| crystal | space group | system | theory | remark | result |
|---|---|---|---|---|---|
| α-quartz SiO2 | P3221 | C on O's site next to interstitial K, net spin 1 μB at charge 0 and 0 μB at charge -1 | HSE06 + one-dimensional multiphonon theory | other routes probably dominate; such values missed their lab check badly, and real capture can be far faster | direct multiphonon capture cross-section at 300 K (electron capture at charge 0) 1.3e-24 cm²; direct multiphonon capture cross-section at 450 K (electron capture at charge 0) 7.3e-24 cm²; direct multiphonon capture coefficient at 300 K (electron capture at charge 0) 2.2e-17 cm³/s; activation energy of the capture cross-section near 300 K (electron capture at charge 0) 0.08 eV |
| HCO adsorbed on Ru(0001) precovered with 0.6 cymene per nm² | - | 1.59 nm² cell, cymene: p-cymene | optB88-vdW//rev-vdW-DF2 | the same calculation in rev-vdW-DF2 missed its lab check on clean surfaces; an adsorbed state may be short-lived | formation energy (against CH4(g), H2O(g) and H2(g)) 1.12 eV |
| La2O3 in the amorphous state | - | reaction La-O + NH3 → La-NH2 + H-O of one molecule with one La-O bond, at one 2.34 Å bond picked as typical, with the attacked La bonded to 7 O, and the leaving O to 4 La at angles of 96°, 102° and 102° to the bond, before the molecule comes | r²SCAN+rVV10 | a learned potential made the glass | Bader charge of the attacked La 2.07 e; Bader charge of the leaving O -1.38 e |
| perovskite BaZrO3 with 2 substitutional In_Zr and 1 V_O in 8 formula units | - | lowest arrangement found, stress-free, space group Pmm2, pseudocubic axes a ≤ b ≤ c | r²SCAN+rVV10 | not checked against measurements; its symmetry isn't settled | lattice constant a 4.188 Å; lattice constant b 4.192 Å; lattice constant c 4.199 Å; volume per formula unit 73.71 Å³; mean bond angle at the anions that join octahedra 173.6 degrees |
| aqueous cleavage of the Si-O bond of Si(OH)3-OSO2OH (a cluster model of SiO2 in sulfuric acid) by water (helped by NH3) | - | 3 further explicit waters, etchant at 1 mol/L, associative path | PBE0-D3(BJ)/SMD//B3LYP-D4 | this method missed its lab check | Gibbs energy of the reactant complex relative to the separated reactants (25 °C) -101.1 kJ/mol; Gibbs energy of the first transition state relative to the separated reactants (Si-O forms, 25 °C) -64.9 kJ/mol; Gibbs energy of the intermediate relative to the separated reactants (adduct, 25 °C) -80.4 kJ/mol; Gibbs energy of the second transition state relative to the separated reactants (Si-O breaks, 25 °C) -64.7 kJ/mol; Gibbs energy of the product complex relative to the separated reactants (25 °C) -107.3 kJ/mol |
| reaction between SiF3(Ge(GeH3)3) and H2O2 forming SiF3(OGe(GeH3)3) and H2O in aqueous solution | - | undissociated molecules at 1 mol/L in pure water, no explicit solvent | PBE0-D3(BJ)/SMD//B3LYP-D4 | checked against only a few measurements | Gibbs energy of reaction at 25 °C -429.7 kJ/mol |
| titanium silicon carbide | P63/mmc | vacancy-mediated migration of Pt, on Si's site, paired with a vacancy of Si | DFT-r2SCAN | - | Bader charge of Pt (at the transition state) -1.81 e; magnetic moment of Pt (at the transition state) 0 μB; relaxation volume (at the transition state) 7.1 Å³; shortest Pt-Si distance (at the transition state) 2.46 Å; shortest Pt-Ti distance (at the transition state) 2.63 Å |
| hydroxylated monoclinic HfO2(-111) surface (2.3 terminal OH/nm², 2.3 bridging OH/nm²) | - | surface O atom (bonded to Hf, and to Hf of the adsorbate; accepting an H bond from O; level with the adsorbate-free surface's top heavy atom) beside the adsorbed product of the step O-Hf(NMe2)3* + O → O-Hf(NMe2)2(NMeCH2)* + OH (earlier: Hf(NMe2)4 binds at O-H and loses NMe2 as HNMe2), coverage 0.76 per nm² | r²SCAN ΔSCF on r²SCAN+rVV10 geometries | its lab check passed, but had no case like this; the product may have lower forms | core-level O 1s binding energy (from the vacuum level of the adsorbate-free surface, calibrated to one measured line) 534.91 eV; core-level O 1s binding-energy shift (relative to the substrate's own line) -0.29 eV; initial-state part of the O 1s shift (relative to the substrate's own line) -0.30 eV; final-state (screening) part of the O 1s shift (relative to the substrate's own line) 0.01 eV |
| reaction SiCH3* → CH3* + Si* on Si/Ti-terminated C54-TiSi2(131) (axes a < b < c) | - | - | rev-vdW-DF2 | this method missed its lab check | activation barrier from the adsorbed reactant 0.59 eV |
| Pd monomer at a close-packed step on Ag(100) | - | - | RPBE | the same calculation in r2SCAN+rVV10 missed its lab check on barriers | hopping barrier on the upper terrace 0.693 eV; hopping barrier along the step's foot 0.375 eV; barrier for descending the step by a hop, from its upper edge 0.889 eV; Ehrlich-Schwoebel barrier by a hop (descent saddle less terrace saddle) 0.172 eV; barrier for descending the step by exchange, from its upper edge 0.371 eV; Ehrlich-Schwoebel barrier by exchange (descent saddle less terrace saddle) -0.346 eV |
| reaction of Ti(CH3)Cl3 with SiH2Cl2 to form Ti(SiHCl2)(CH3)Cl2 and HCl in the gas phase | - | - | transition-state theory with Eckart tunneling on PBE0-D3(BJ)//ωB97X-D3(BJ) | not checked against measurements | log10 of the rate constant in cm³ molecule⁻¹ s⁻¹ (100 °C, high-pressure limit) -38.8; log10 of the rate constant in cm³ molecule⁻¹ s⁻¹ (200 °C, high-pressure limit) -33.8; log10 of the rate constant in cm³ molecule⁻¹ s⁻¹ (300 °C, high-pressure limit) -30.5; log10 of the rate constant in cm³ molecule⁻¹ s⁻¹ (400 °C, high-pressure limit) -28.2 |
| the intermediate in the aqueous cleavage of the Si-O bond of Si(OH)2F-OSiH3 (a cluster model of SiO2) by HF2⁻ | - | 1 further explicit water, etchant at 1 mol/L, associative path; at this point: adduct | ωB97M-V/SMD//B3LYP-D4 | - | Si-O Wiberg bond order (bond to the leaving group) 0.67; intrinsic atomic orbital charge on the central Si 1.95 e; intrinsic atomic orbital charge on the leaving O -1.03 e |
| monoclinic (P21/c) HfO2 with Sr on 3.12% of the cation sites and Mo on 3.12% of the cation sites | - | stress-free, one quasi-random Hf30SrMoO64 cell | DFT-PBEsol | - | mean static permittivity (at fixed strain) 19.4; lowest principal static permittivity (at fixed strain) 15.7; middle principal static permittivity (at fixed strain) 20.2; highest principal static permittivity (at fixed strain) 22.2 |
| Mo_Ti defect 3.8 Å beneath the Si/Ti-terminated (0001) surface of Ti5Si3 | - | - | BEEF-vdW on rescaled rev-vdW-DF2 geometries | the same calculation in rev-vdW-DF2 missed its lab check on pure metals | substitution energy (Mo taken from solid Mo, Ti returned to solid Ti) 0.18 eV |
| cleavage of WOCl4* into WOCl3* + Cl* on a tetragonal WSi2(112) slab terminated by Si and pre-covered by 3.2 N(CH3)2 per nm² | - | 1.24 nm² cell | optB88-vdW//rev-vdW-DF2 | the same calculation in rev-vdW-DF2 missed its lab check on clean surfaces' barriers; the layer rearranges into a higher form than its reference, and a lower one may exist; the clean surface was searched harder than the layer; the clean surface's value is doubtful | energy of the transition state less that on the clean surface, both relative to the gas 0.71 eV |
| wurtzite AlN | P63mc | Hf on Al's site next to Y on Al's site, charge -1, spin 1, about Cs symmetry, nucleus: Hf with 5 N at 2.08 to 2.85 Å, part of the defect and with the most spin | r²SCAN on HSE06 geometries | hardly checked against measurements for such a metal; the orbital term is left out, and may be large; the isotropic part lacks core polarization | isotropic ¹⁷⁷Hf hyperfine coupling a 70.5 MHz; axial ¹⁷⁷Hf hyperfine coupling b (A∥ = a + 2b) -7.49 MHz |
| V_O defect in amorphous In-Zn oxide, In/Zn = 5/1 | - | Fermi level at the conduction band minimum, against ½O2 | DFT-HSE06 | a learned potential made the glass; not checked against measurements | standard deviation over sites of the formation energy (charge +2) 0.60 eV |
| Ga2O3 in the amorphous state | - | reaction Ga-O + H2 → Ga-H + H-O of one molecule with one Ga-O bond, at one 1.79 Å bond picked for a low transition state, with the attacked Ga bonded to 4 O, and the leaving O to 2 Ga at an angle of 103° to the bond | rev-vdW-DF2 on r²SCAN+rVV10 geometries | not checked against measurements; a learned potential made the glass; other bonds change too; the search is unsure in glasses with a metal; includes a lasting rearrangement of the glass | energy of the molecule beside the bond before it reacts (relative to the free gas and the empty glass) -0.05 eV |
| GeSe2 in the amorphous state | - | one Ne atom | transition-state theory on r²SCAN on r²SCAN+rVV10 geometries | not checked against measurements; a learned potential made the glass; uncertain by an order of magnitude or more; a real film may be far more permeable; in some cells the top is approximate, as no saddle converged | log10 of the permeability in mol/(m s Pa) (dilute gas, 25 °C, median over 5 cells) -20.7; log10 of the permeability in mol/(m s Pa) (dilute gas, 200 °C, median over 5 cells) -18.1; log10 of the permeability in mol/(m s Pa) (dilute gas, 400 °C, median over 5 cells) -16.8 |
| gaseous Cr(CO)4(CNMe)⁻ | - | anion of: tetracarbonyl(methyl isocyanide)chromium | ωB97M-V//ωB97X-D3(BJ) | - | ground-state spin multiplicity 2 |
| first transition state of Si-O bond breaking in the aqueous etching of SiO2 by H3PO4 (modeled with the SiF3-OSiH3 cluster) | - | 4 further explicit waters, etchant at 1 mol/L, associative path; at this point: Si-O forms | B3LYP-D4/C-PCM | - | Si-O distance (bond to the leaving group) 1.601 Å; magnitude of the imaginary frequency 156 cm-1; Si-O distance (forming bond) 2.274 Å; angle between the forming bond and the bond to the leaving group 83 degrees |
| wurtzite GaN (0001) film sandwiched between short-circuited VO2-terminated SrVO3(001) electrodes | - | 8 cation planes thick, cubic perovskite SrVO3 strained to fit the film, abrupt single-domain model | PBEsol with a finer k-mesh on r²SCAN+rVV10 geometries | the same calculation in HSE06 missed its lab check; an electrode reconstructed; sensitive to spin; a band edge is near the Fermi level in r2SCAN+rVV10, so carriers may spill into the film; in GaN, electron barriers came out too high and hole barriers too low | electron barrier (interface that the polarization points away from) 1.21 eV; electron barrier (interface that the polarization points toward) -0.25 eV; hole barrier (interface that the polarization points away from) 0.71 eV; hole barrier (interface that the polarization points toward) 2.17 eV |
| Al7BN8 | Cm | Ag on Al's site, an ordered alloy, on the 4b site with 4 N neighbours at a mean 1.90 Å | DD-RSH-CAM | - | zero phonon line (electron capture at charge -1) 3.24 eV; relaxation energy (electron capture at charge -1) 0.68 eV; mean phonon energy (electron capture at charge -1) 82 meV; lower bound on the Huang Rhys factor (electron capture at charge -1) 8.3; classical barrier to nonradiative capture (electron capture at charge -1) 2.41 eV; emission peak if radiative (electron capture at charge -1) 2.56 eV |
| hafnium diboride | P6/mmm | one extra Co atom, having taken the site of one B, which it pushed off | DFT-r2SCAN | - | magnetic moment of Co 0 μB; relaxation volume 21.2 Å³; shortest Co-B distance 1.92 Å |
| monoclinic zirconia | - | Ti replacing Zr, net spin 1 μB at charge -1 and 2 μB at charge -2 | DFT-r2SCAN | one charge would lose its carrier to a band; the host also self-traps holes; such energies were too low in their lab check | vertical emission energy if radiative (hole capture at charge -2) 3.66 eV |
| gaseous TiH(iPr)3 | - | name: hydridotriisopropyltitanium | ωB97M-V without VV10//ωB97X-D3(BJ) | not checked against measurements | mean static electronic polarizability 23.9 Å³ |
| adsorbate-free Ti(0001) surface | - | ordered monolayer of the phosphonic acid C10H6F17O3P (R-PO(OH)2 → RPO3H* + ½ H2, R = 1H,1H,2H,2H-perfluorodecyl), 2.25 molecules per nm², 1 per cell | rev-vdW-DF2 | this kind of calculation missed its lab check; r2SCAN+rVV10's magnetism here may be an artefact; without spin, though the layer may be magnetic | monolayer thickness (from the uncoated surface's top atom to the molecules', not counting H) 10.8 Å |
| the reaction CuH* + H* → Cu* + H2* on Al/Cu-terminated η2-CuAl(001) (axes b < c < a) | - | - | harmonic transition-state theory on rev-vdW-DF2 | this method missed its lab check on barriers; the saddle is only one stage's, and another may be higher; a lower minimum lies just before the saddle; DFT didn't follow the whole path | log10 of the forward rate constant in s⁻¹ (200 °C, per site at unit coverages) 4.1; log10 of the forward rate constant in s⁻¹ (300 °C, per site at unit coverages) 5.7; log10 of the forward rate constant in s⁻¹ (400 °C, per site at unit coverages) 6.8 |
| reaction Rh(C2H4)2(acac)* + H* → Rh(C2H4)2* + Hacac* on Rh(100) | - | Hacac: acetylacetone (enol), acac: acetylacetonate | r²SCAN+rVV10//rev-vdW-DF2 | this method puts whole depositions too far uphill | reaction energy (each species adsorbed separately) -0.72 eV |
| gas-phase reaction Al(CH3CH(CH3)O)(CH3)2 + CH3OH → Al(CH3O)(CH3)2 + CH3CH(CH3)OH | - | - | ωB97M-V//ωB97X-D3(BJ) | - | reaction enthalpy at 298 K 1.2 kJ/mol; Gibbs energy of reaction at 100 °C and 1 bar -0.9 kJ/mol; Gibbs energy of reaction at 200 °C and 1 bar -2.0 kJ/mol; Gibbs energy of reaction at 300 °C and 1 bar -3.2 kJ/mol; Gibbs energy of reaction at 400 °C and 1 bar -4.5 kJ/mol |
| amorphous Ga-Zn oxide (Ga:Zn = 1:1) | - | Zn atom (bonded to 5 O; 3.98 Å from the defect) at an O vacancy holding one H (charge +1; as H on metal; the missing O was bonded to 1 Ga and 3 Zn; nearest metals Zn at 1.9 Å, Zn at 1.9 Å, Ga at 2.0 Å, Zn at 2.4 Å and Zn at 3.7 Å) | DFT-r2SCAN | not checked against measurements; a learned potential made the glass; without the cell's charged background, about 0.2 eV higher per unit of positive charge; with the core hole its sign may differ | initial-state Zn 1s binding-energy shift (relative to its element's mean in the defect-free film) -0.14 eV; initial-state Zn 1s binding-energy shift (relative to the same atom without the defect) 0.09 eV |
| θ-alumina | - | complex formed by Si replacing Al and Mg replacing Al, in its lowest form at each charge | DD-r²SCAN | not checked against measurements | transition level above valence band (+1/0) 1.31 eV; pressure coefficient of the transition level's height above the valence band (+1/0) -9 meV/GPa; pressure coefficient of the transition level's depth below the conduction band (+1/0) 54 meV/GPa |